Simulation summary

compound; theory; remark; d_min(adatom–Co) at the lowest-energy adsorption site [angstrom]; height h at the preferred adsorption site, above the top atom of the clean surface [angstrom]; Bader partial charge at the energetically preferred site [e]; adatom spin moment magnitude (Hirshfeld) at the preferred adsorption site [μ_B]
single ruthenium adatom on the (0001) surface of cobalt whose outermost layer is 25 at.% ruthenium; RPBE; the added element's arrangement is assumed; 2.36; 1.72; -0.06; 2.10